Simulation summary

formula & symmetry & functional & result & experiment \\
\hline
xanthiosite (nickel arsenate) & - & r²SCAN+U & ρ 5.35 g cm⁻³; decomposition energy ΔEd (compound minus competing phases) -23 meV/atom & density 5.388 g/cm³ (xanthiosite, X-ray density) \\
cubic Fe1 Re2 Sn1 & F-43m & r2SCAN & ρ 14.88 g cm⁻³; decomposition energy ΔEd (compound minus competing phases) 450 meV/atom; cohesion energy 5.30 eV per atom; DOS(EF) 0.70 per eV per atom & - \\
MoPt2-type VPt2 & Immm & r2SCAN & ρ 16.78 g cm⁻³; decomposition energy ΔEd (compound minus competing phases) -40 meV/atom; DOS(EF) 0.54 per eV per atom & - \\
trigonal Cu1 Tb1 Te2 & P3m1 & rev-vdW-DF2 & ρ 7.08 g cm⁻³; decomposition energy ΔEd (compound minus competing phases) 48 meV/atom & - \\
orthorhombic N3 Ta1 Zr1 & Pnma & r2SCAN & ρ 9.72 g cm⁻³; cohesion energy 7.07 eV per atom & - \\
ZnV2O4 & I41/a & r²SCAN+U & ρ 5.16 g cm⁻³; decomposition energy ΔEd (compound minus competing phases) -46 meV/atom & ZnV2O4 (Fd-3m): density 5100 kg/m³ \\
orthorhombic CaHfO3 & Pnma & r2SCAN & ρ 6.99 g cm⁻³; decomposition energy ΔEd (compound minus competing phases) -38 meV/atom; cohesion energy 7.07 eV per atom & - \\
tetragonal Cu1 Zr2 & I4/mcm & r2SCAN & ρ 7.16 g cm⁻³; decomposition energy ΔEd (compound minus competing phases) 18 meV/atom; cohesion energy 5.20 eV per atom; DOS(EF) 1.29 per eV per atom & - \\